CaReO4Cl·2H2O in #63 by DFT-r2SCAN → electrons per atom (filled shells, Re 5d) 3.8, band centre from the valence band top (filled shells, Re 5d) -4.77 eV, electrons per atom (filled shells, O 2p) 4.9, band centre from the valence band top (filled shells, O 2p) -2.95 eV, electrons per atom (filled shells, H 1s) 0.4, band centre from the valence band top (filled shells, H 1s) -6.43 eV
Ca2HgF6 in Immm by DFT-r2SCAN → electron effective mass 0.73 electron masses
C4H5N2O3P in #14 by r2SCAN+rVV10 → formation energy -0.59 eV per atom
Ti2TaRu in #123 by DFT-r2SCAN → resistivity times mean free path along worst axis 20.5 ×10⁻¹⁶ Ω m²
Cs2MnSiSe4 in #70 by r2SCAN+rVV10 → mean spins with what they induce (Mn) 5 μB
Na4Cu(P3O9)2·4H2O in #2 by DFT-HSE06 → calculated band gap 4.80 eV
PuGeOSe2 in #11 by DFT-r2SCAN → calculated band gap 0.00 eV
ScHfZnIn in P4mm by DFT-r2SCAN → colour CIELAB (L*) 76, colour CIELAB (a*) 0.00, colour CIELAB (b*) 2, colour CIELAB (C*) 2
Rh3PdGe4 in #6 by DFT-r2SCAN → volume 15.4 Å³ per atom
FeRh2Ir in #139 by DFT-r2SCAN → electrons per atom (filled shells, Fe 3d) 6.4, band centre from the Fermi level (filled shells, Fe 3d) -3.57 eV, electrons per atom (filled shells, Rh 4d) 8.2, band centre from the Fermi level (filled shells, Rh 4d) -3.11 eV, electrons per atom (filled shells, Ir 5d) 7.9, band centre from the Fermi level (filled shells, Ir 5d) -3.46 eV
CaNiPuS3 in Cmcm by DFT-r2SCAN → quadrupole coupling size (Ni) 8.13 MHz, highest NQR line (Ni) 4.57 MHz
CsBiCuBr5 in #15 by r2SCAN+rVV10 → electrons per atom (filled shells, Cs 5p) 6.0, band centre from the valence band top (filled shells, Cs 5p) -7.93 eV, electrons per atom (filled shells, Bi 6s) 2.0, band centre from the valence band top (filled shells, Bi 6s) -10.78 eV, electrons per atom (filled shells, Bi 6p) 2.0, electrons per atom (filled shells, Cu 3d) 9.8
La2Pt2Ga in C2/c by DFT-r2SCAN → volume 22.8 Å³ per atom
Ag3TcI2Cl6 in #12 by r2SCAN+rVV10 → field gradient Vzz (Tc) -1.45 ×10²¹ V/m², field gradient's asymmetry (Tc) 0.00, quadrupole coupling size (Tc) 4.53 MHz, highest NQR line (Tc) 0.755 MHz, field gradient Vzz (I) -37.8 ×10²¹ V/m², field gradient's asymmetry (I) 0.58
Ca3CrN4 in Pbca by r2SCAN shifted to the HSE06 gap → calculated onset above band gap 0.14 eV, onset of direct absorption at 10 per μm 2.90 eV, direct absorption at 589 nm 0.00 per μm, efficiency of an ideal solar cell 0.5 μm thick by direct absorption 7.8 %
ScMg2Hf in P4mm by DFT-r2SCAN → colour CIELAB (L*) 82, colour CIELAB (a*) -1, colour CIELAB (b*) -2, colour CIELAB (C*) 2